Compound; Space group; Theory; Average plasma frequency ωp [eV]
BiPdSr; #62; r2SCAN, from the Fermi surface; 3.16
Ti2NbW3O7; P4mm; r2SCAN, from the Fermi surface; 3.61
Nb₄NiP; #124; r2SCAN, from the Fermi surface; 2.95
As₃Ba₂W₃; #187; r2SCAN+rVV10, from the Fermi surface; 1.86
RbS₈Zr₄; #87; r2SCAN+rVV10, from the Fermi surface; 1.78
Al₂Fe₃Zn; #12; r2SCAN, from the Fermi surface; 3.70
Na₆SbSn; #187; r2SCAN, from the Fermi surface; 1.82
C₂NiY; #38; r2SCAN+rVV10, from the Fermi surface; 3.23
PdPt₂Tl₃; #65; r2SCAN+rVV10, from the Fermi surface; 5.39
Zr2Ga; P63/mmc; r2SCAN, from the Fermi surface; 4.09
Ge₃Y₅; #193; r2SCAN, from the Fermi surface; 1.64
B₄CrW₂; #71; r2SCAN, from the Fermi surface; 3.54